With r2SCAN, we obtain for the (111) surface of LaPt2GaSi (P4/nmm) a work function of 3.78 eV.

Calculations on InGaS3 (indium gallium sulfide) (Cmc21) with HSE06+D3 yield a cell volume per atom of 21.5 Å3/atom.

With r²SCAN+DMFT at 600 K with a fixed double counting, we obtain for Mo2NiB2 (Immm) a magnetic-ion share of the DMFT DOS at the gap edge where that share is smaller (0 if gapless or if a wide band sets the gap) of 0.00 %.

Calculations on the Ti-Tc-Fe compound Ti2TcFe (Fm-3m) with r2SCAN yield a highest magnetic moment on any atom of 1.39 μB, a magnetic polarization J of 0.10 T, an abs((N_↑ − N_↓)/(N_↑ + N_↓)) at EF of 40 % and a min(E_non-FM) − EFM of 54 meV per magnetic atom.

With r2SCAN, we obtain for BaSrMo2O6 (barium strontium molybdenum oxide) (Fm-3m) a net magnetization of 0.00 μB/atom.

With r2SCAN, we obtain for ZrSn2O6 (zirconium tin oxide) (P-31m) a modulus of elasticity in shear of 102 GPa and a Young's modulus (Y) of 261 GPa.

Calculations on AlSiO3 (P-31m) with r2SCAN yield a density ρ of 3.19 g/cm³, an energy above the convex hull of competing phases of 82 meV atom⁻¹ and an E_coh per atom of 6.29 eV per atom.

With r2SCAN, we obtain for beta-silver telluride a net magnetization of 0.00 μB/atom.

With diffusion Monte Carlo on cohesion (with LDA's fixed nodes), we obtain for CsPOS2 (Immm) a DMC atomization energy per atom of 3.89 eV per atom.

Calculations on the (011) surface of Ce3OsSi (cerium osmium silicide) (Fmmm) with r2SCAN yield a surface energy σ of 1.09 J m-2.

Measurements on Fe (Im-3m) find a density of 7.84 g/cm³ (Fe I) and a cohesive energy of 418 kJ/mol (bcc). With r2SCAN, we obtain for bcc iron (Im-3m) a density ρ of 7.88 g/cm³, an energy above the convex hull of competing phases of 0 meV atom⁻¹, an E_coh per atom of 4.66 eV per atom and an electronic density of states at the Fermi level N(EF) of 0.73 per eV per atom.

Calculations on the Nd-Fe-Al compound NdFe2Al (Pmma) with r2SCAN yield a bulk modulus K of 81 GPa.

Calculations on Ni3Ir8 (C2/m) with r2SCAN (remark: the magnetic order is undecided) yield a highest magnetic moment on any atom of 0.64 μB, a magnetic polarization J of 0.22 T, an abs((N_↑ − N_↓)/(N_↑ + N_↓)) at EF of 16 % and a min(E_non-FM) − EFM of 3 meV per magnetic atom.

In the lab, CaF2 (Fm-3m) shows a cohesive energy of 1548 kJ/mol, or 5.348 eV per atom. With diffusion Monte Carlo on cohesion (with LDA's fixed nodes), we obtain for CaF2 (calcium fluoride) (Fm-3m) a DMC atomization energy per atom of 5.50 eV per atom.

With r2SCAN, we obtain for Zr4Cr4Si7 (I4/mmm) a density ρ of 5.57 g/cm³, an energy above the convex hull of competing phases of 26 meV atom⁻¹, an E_coh per atom of 5.23 eV per atom and an electronic density of states at the Fermi level N(EF) of 0.51 per eV per atom.

Calculations on the Ti-Ta-Re compound Ti4TaRe (C2/m) (j: 0.0, double counting: fixed, bands: pbesol, kelvin: 600) with PBEsol+DMFT at 600 K with J = 0 eV and a fixed double counting yield a magnetic-ion share of the DMFT DOS at the gap edge where that share is smaller (0 if gapless or if a wide band sets the gap) of 0.00 %.